When As substituting for Se in Hg3SeTe2 (I-4m2) (1 in 5) is calculated with DFT (r2SCAN) (remark: doubtful), the M_tot per cell is 0.498 μ_B and the highest spin moment of any atom is 0.064 μ_B.
Experiment gives Mo (bcc, Im-3m) a mean surface energy of 2.2 J/m². When a (001)-oriented surface of Mo (t_film = 7.8 Å) is calculated with PET-MAD-S 1.6 (machine-learned potential), the surface energy σ is 3.42 J/m2.
We ran PBE+D3(BJ) on a sheet of Hf4Se3S5 (Cm) (2 layers) and found that its cleavage energy is 0.44 J/m2.
When Al_{Zn} (site 2 of 2) in rhombohedral MgCdZn2S4 (R3m, no. 160) (1/8 substitution) is calculated with optB88-vdW (remark: doubtful), the energy of substitution is 0.56 eV.
We ran DFT-LDA on a sheet of WSnS3Se and found that its calculated electronic band gap is 0.00 eV.
We ran DFT (PBEsol) on a (100)-oriented surface of orthorhombic ordered Ta0.5Nb0.5P (Imm2, no. 44) (t_film = 10.0 Å) (remark: doubtful: it includes the strain energy of another functional's geometry) and found that its surface energy σ is 2.99 J/m2.
We ran DFT-LDA on V_{Ga}[0] in β-GaS (P63/mmc, no. 194) (calculated in a cell of 32 atoms) (remark: doubtful: the moment doesn't fit the electron count, so bands are partly filled on this k-mesh) and found that its M_tot per cell is 0.813 μ_B and its highest spin moment of any atom is 0.141 μ_B.
We ran WC on V_{N}[0] (site 3 of 6) in monoclinic InAl2N3 (Cm, no. 8) (calculated in a cell of 36 atoms) (remark: doubtful: the moment doesn't fit the electron count, so bands are partly filled on this k-mesh) and found that its calculated widest DOS gap near the Fermi level E_F is 2.094 eV and its calculated occupied-unoccupied gap is 0.000 eV.
We ran DFT (r2SCAN) on CrB-type NbB and found that its formation energy per atom is -0.85 eV/atom.
We ran MACE-MPA-0 (machine-learned potential) on BaSrZrRuO6 (Cm) and found that its mean atomic volume is 14.0 Å3/atom.
We ran DFT (PBE) on a (0001)-oriented film of Ag (about 14 Å thick, with iron in place of the outermost silver) and found that its E_vac − E_F is 4.25 eV.
We ran rev-vdW-DF2 on tetragonal CeCo2Si2 (I4/mmm, no. 139) and found that its electronic density of states near the Fermi level (within about 0.4 eV) is 1.237 states/eV per atom.
We ran DFT (PBEsol) on Se_{As} in hexagonal Ca2Y2CAs2 (P-6m2, no. 187) (x_Se = 25%) (remark: doubtful) and found that its electronic density of states near the Fermi level (within about 0.4 eV) is 0.342 states/eV per atom.
We ran SCAN on V_{O}[0] (site 6 of 8) in triclinic Mg3In2SiO8 (P1, no. 1) (28-atom supercell, referenced to the pure elements) (remark: doubtful: it includes the strain energy of another functional's geometry) and found that its formation energy is 5.18 eV.
When rhombohedral ordered Sc0.5In0.5N (R-3m, no. 166) is calculated with DFT (PBEsol), the K_0 is 196 GPa.
When Si_{Sb} in tetragonal In3As2Sb (I-4m2, no. 119) (1/5 substitution) is calculated with revPBE (remark: doubtful: it includes the strain energy of another functional's geometry), the energy of substitution is 1.21 eV.
When a (110)-oriented surface of cubic AgCuNiSn (F-43m, no. 216) (t_film = 6.7 Å) is calculated with DFT (PBE), the surface energy σ is 0.89 J/m2.
When hexagonal Be2TaVB2 (P-6m2, no. 187) is calculated with DFT (PBEsol), the lattice constant a is 3.211 angstrom and the c-axis length is 6.160 angstrom.
We ran DFT (PBE) on a substitutional vanadium impurity at the tantalum site in orthorhombic Ta2NbGe6 (C222, no. 21) (1/8 substitution) and found that its electronic density of states near the Fermi level (within about 0.4 eV) is 0.366 states/eV per atom.
We ran GFN1-xTB (tight binding) on V_{C}[0] (site 3 of 3) in orthorhombic SiC (Imm2, no. 44) (calculated in a cell of 30 atoms) and found that its electronic density of states near the Fermi level (within about 0.4 eV) is 0.101 states/eV per atom.
When V_{N}[0] in orthorhombic Nb2CN (Imm2, no. 44) (32-atom supercell, referenced to the pure elements) is calculated with DFT (r2SCAN) (remark: doubtful: it includes the strain energy of another functional's geometry), the formation energy is 3.60 eV.
When an isolated sheet of orthorhombic AuAlSe2 (Pmn21, no. 31) (4L) is calculated with PBE+D3(BJ), the ionisation energy is 4.75 eV.
We ran DFT (PBE) on trigonal Ga2CO (P3m1, no. 156) and found that its lowest q = 0 optical phonon frequency ν_opt (minus sign if imaginary) is 113.4 1/cm.
When a (101)-oriented surface of tetragonal CoNiSi4 (P4/mmm, no. 123) (t_film = 6.2 Å) is calculated with DFT (PBEsol), the E_vac − E_F is 5.04 eV.